DFT results

Compound & Symmetry & System & Functional & Remark & Result \\
\hline
RhCoAl2 & Fm-3m & neutral Rh-on-Co antisite, 32-atom cell & PBEsol & doubtful & density of states within about 0.4 eV of the Fermi energy 0.393 states/eV per atom \\
InZn$_2$Pt$_9$ & P4/mmm & - & r²SCAN & - & density of states within about 0.4 eV of the Fermi energy 0.730 states/eV per atom \\
CrVNbWC$_3$ & Pm & - & PBEsol & - & density of states within about 0.4 eV of the Fermi energy 0.604 states/eV per atom; enthalpy of mixing ΔH$_{mix}$ from the R3m end members WNbV$_2$C$_3$ and WNbCr$_2$C$_3$ -1.646 meV atom⁻¹ \\
Pa$_3$P$_4$ & I$\bar{4}$3d & substitutional chlorine on the phosphorus site, 1 in every 16 substituted & HSE06 & - & density of states within about 0.4 eV of the Fermi energy 0.788 states/eV per atom \\
RhZr$_6$Sb$_2$ & P31m & - & r2SCAN+SOC & - & density of states within about 0.4 eV of the Fermi energy 0.747 states/eV per atom \\
ZrAuCu4 & F-43m & - & HSE06 & - & density of states within about 0.4 eV of the Fermi energy 0.348 states/eV per atom \\
Zr$_3$Y$_5$N$_8$ & R$\bar{3}$m & neutral vacant yttrium site (site 1 of 3), supercell of 32 atoms & r2SCAN+SOC & - & density of states within about 0.4 eV of the Fermi energy 0.134 states/eV per atom \\
Ti$_2$WNbO$_8$ & Cmm2 & - & r2SCAN+rVV10 & - & density of states within about 0.4 eV of the Fermi energy 0.402 states/eV per atom \\
Nb$_3$B$_2$ & P4/mbm & - & vdW-DF3-opt2 & - & density of states within about 0.4 eV of the Fermi energy 0.330 states/eV per atom \\
Au$_6$Sr$_2$Ge$_3$ & P31m & - & OFR2 & - & density of states within about 0.4 eV of the Fermi energy 0.389 states/eV per atom \\
Hf$_6$CN$_5$ & R$\bar{3}$ & neutral vacant carbon site, supercell of 48 atoms & PBEsol & - & density of states within about 0.4 eV of the Fermi energy 0.262 states/eV per atom \\
AuNb$_3$ & P4/mmm & - & MS-PBEl & - & density of states within about 0.4 eV of the Fermi energy 0.890 states/eV per atom \\
Ga$_2$Ti$_4$CN & P$\bar{3}$m1 & - & rMS-RPBEl & - & density of states within about 0.4 eV of the Fermi energy 0.387 states/eV per atom \\
SnGe$_2$ & I$\bar{4}$m2 & - & optPBE-vdW & - & density of states within about 0.4 eV of the Fermi energy 0.079 states/eV per atom \\
LiBa5Nb4O15 & R-3m & Ta substituting for Nb (3-fold site), 1 in 4 & PBEsol & - & density of states within about 0.4 eV of the Fermi energy 0.144 states/eV per atom \\
Au$_3$Pt$_4$ & R$\bar{3}$m & substitutional palladium on the platinum site (site 1 of 2), x_Pd = 6.25% & PBEsol & - & density of states within about 0.4 eV of the Fermi energy 0.962 states/eV per atom \\
Sc8C3O & R-3m & W substituting for Sc (next to 3 C), 1 in 16 & r2SCAN+SOC & - & density of states within about 0.4 eV of the Fermi energy 0.594 states/eV per atom \\
TiVIn & I4mm & - & r²SCAN & - & density of states within about 0.4 eV of the Fermi energy 0.578 states/eV per atom; spin polarization near the Fermi level -34.09 %; G$_H$ 72.08 GPa; aggregate Young's modulus Y (VRH) 177.8 GPa; maximum local spin moment 1.829 μB; enthalpy of mixing ΔH$_{mix}$ from the I4/mmm end members V$_2$In and Ti$_2$In -28.18 meV atom⁻¹ \\
InFe$_4$Ta & F$\bar{4}$3m & neutral antisite indium on the iron sublattice, supercell of 24 atoms & TPSS & - & density of states within about 0.4 eV of the Fermi energy 0.755 states/eV per atom; spin polarization near the Fermi level -6.56 %; M$_{tot}$ per cell 25.03 μB; maximum local spin moment 1.913 μB \\
NbZr$_3$S$_8$ & R$\bar{3}$m & neutral vacant sulfur site (next to 1 Nb and 2 Zr), supercell of 24 atoms & GFN1-xTB (tight binding) & doubtful: the cell, or its vacuum, may be too small for this result & density of states within about 0.4 eV of the Fermi energy 0.797 states/eV per atom \\
InAuHf & I4/mmm & - & r2SCAN+SOC & - & density of states within about 0.4 eV of the Fermi energy 0.293 states/eV per atom \\
EuRhAl4Si2 & P4/mmm & neutral Rh-on-Si antisite, 32-atom cell & PBEsol & - & density of states within about 0.4 eV of the Fermi energy 0.774 states/eV per atom; spin polarization near the Fermi level 60.67 %; M$_{tot}$ per cell 27.31 μB; maximum local spin moment 6.705 μB \\
NbSi$_4$C$_5$ & I$\bar{4}$m2 & - & LDA & - & density of states within about 0.4 eV of the Fermi energy 0.287 states/eV per atom \\
Ge$_3$Sb$_2$SeTe$_5$ & P1 & substitutional aluminum on the germanium site (site 2 of 3), 1 in every 9 substituted & rVV10 & - & density of states within about 0.4 eV of the Fermi energy 0.311 states/eV per atom \\
SnNi$_2$La$_2$ & P2/m & - & r2SCAN+rVV10 & - & density of states within about 0.4 eV of the Fermi energy 0.735 states/eV per atom \\
RhTi$_2$ & I4/mmm & substitutional silver on the rhodium site, 1 in every 9 substituted & TM & - & density of states within about 0.4 eV of the Fermi energy 0.645 states/eV per atom \\
AlPtCoTi & I$\bar{4}$m2 & substitutional niobium on the titanium site, 1 in every 8 substituted & LDA & - & density of states within about 0.4 eV of the Fermi energy 0.713 states/eV per atom \\
Ca2In3 & Fdd2 & Mg substituting for In (site 1 of 2), 1 in 18 & vdW-DF-cx & - & density of states within about 0.4 eV of the Fermi energy 0.518 states/eV per atom \\
Al$_4$AuCaGe$_2$ & R$\bar{3}$m & - & HSE06 & - & density of states within about 0.4 eV of the Fermi energy 0.154 states/eV per atom \\
La3Ni7Cu2 & C2/m & - & HSE06 & - & density of states within about 0.4 eV of the Fermi energy 0.424 states/eV per atom \\
TiTa$_2$HfO$_8$ & Cm & neutral vacant tantalum site (site 1 of 2), supercell of 36 atoms & r²SCAN & - & density of states within about 0.4 eV of the Fermi energy 0.152 states/eV per atom \\
CaYZn10 & Pmmm & - & r²SCAN & - & density of states within about 0.4 eV of the Fermi energy 0.296 states/eV per atom \\